| formula | symmetry | system | theory | result |
|---|---|---|---|---|
| Cs1 I1 O6 Ti1 | P312 | neutral Vac_{O}, pure-element reservoirs, 27-atom supercell | r2SCAN+D3(BJ)-ATM | E_form 1.65 eV |
| Nb2 S6 V1 | P3̄1m | - | PBEsol | calculated band-gap energy 0.00 eV |